{"compound": "pristine (100) surface of TiN", "system": "reaction Hf(NMe2)4 → C8H23HfN4* + H* (by C-H scission, on the surface's metal atoms; Hf(NMe2)4 = tetrakis(dimethylamido)hafnium), at a gas pressure of 10 Pa, in a 1.16 nm² simulation cell", "method": "transition-state theory on rev-vdW-DF2//r²SCAN+rVV10", "remark": "this method missed its lab check on sticking probabilities; crowded by its periodic images", "Arrhenius activation energy of the reaction from the adsorbed state (250 °C) [eV]": 0.86, "log10 of the rate constant of the reaction from the adsorbed state in s⁻¹ (250 °C)": 4.0, "log10 of the reverse rate constant in s⁻¹ (250 °C)": 6.8, "log10 of the reaction probability per collision (250 °C)": 0.0}
{"compound": "clean Ru(0001)", "system": "reaction Ti(NMe2)4 → C8H23N4Ti* + H* (by C-H scission; Ti(NMe2)4 = tetrakis(dimethylamido)titanium) at a full inhibitor layer of acetic acid (bound by AcOH → C2H3O2* + ½ H2; 7.6 per nm²), at a gas pressure of 10 Pa, in a 1.57 nm² simulation cell", "method": "transition-state theory on optB88-vdW//r²SCAN+rVV10", "remark": "not checked against measurements; from a constrained structure, not a true saddle; the inhibitors move aside, over an unknown barrier; with estimated vibrations", "Arrhenius activation energy of the reaction from the adsorbed state (250 °C) [eV]": 4.17, "log10 of the rate constant of the reaction from the adsorbed state in s⁻¹ (250 °C)": -32.1, "log10 of the reaction probability per collision (250 °C)": -44.8}